Computed values

Calculations on the (100) surface of Mo2Rh2Pt5 (space group C2/m) (8.2 Å film) with TASK (remark: doubtful: the k-mesh, or the interpolation on it, may be too coarse) yield a DOS near EF (about ±0.2 eV) of 0.808 states/eV per atom.

With HSE06, we obtain for the (11-20) surface of rhombohedral Ti2GaN (space group R3m) (8.9 Å thick film) a DOS near EF (about ±0.2 eV) of 0.386 states/eV per atom.

With HSE06, we obtain for antimony substituting for phosphorus (Sb_P) (site 2 of 5) in a sheet of AsP5 (1 in every 25 substituted) (remark: doubtful) an electron affinity χ of 3.84 eV.

Calculations on copper substituting for iron (Cu_Fe) in tetragonal W2FeB2 (space group P4/mbm) (1 in every 6 substituted) with MS-PBEl yield a DOS near EF (about ±0.4 eV) of 0.418 states/eV per atom, a spin polarization near the Fermi level of -9.55 %, a total spin moment per cell of 9.663 μB and a largest atomic spin magnetic moment of 1.786 μB.

With PBEsol, we obtain for delafossite CuInO2 (space group R-3m) a C44 of 17.99 GPa, a polycrystalline Poisson's ratio ν (Hill average) of 0.374, a longitudinal acoustic velocity (polycrystalline average) of 5.362 km s⁻¹, a transverse sound velocity vt of the polycrystalline aggregate of 2.405 km s⁻¹ and a θD from the mean sound velocity of 338.1 K.

With N12, we obtain for the (100) surface of monoclinic Zn4Ga5Al2 (space group C2/m) (10.4 Å thick film) a vacuum work function of 3.74 eV.

Calculations on Hf4NbC5 (space group I4/m) with HSE06 yield a DOS near EF (about ±0.4 eV) of 0.160 states/eV per atom.

Calculations on a neutral Al vacancy (site 2 of 2) in ZnAl2SnN4 (space group Pm) (32-atom cell) with DD-RSH-CAM yield a theoretical largest Eg near the Fermi energy of 0.969 eV, a theoretical occupied-unoccupied gap of 0.594 eV, a total spin moment per cell of 3 μB and a largest atomic spin magnetic moment of 0.704 μB.